HSE06 (partly with r2SCAN force constants) + T-matrix and Boltzmann transport predicts that Al on Si's site in 3C-SiC [F-43m] (charge -1, no free-carrier scattering) (remark: the same calculation in r2SCAN missed its lab check on dopants that give free carriers; the defect's scattering is probably a little low) has a defect concentration giving ΔκL/κL,0 = −10% at 300 K of 6e+19 cm⁻³.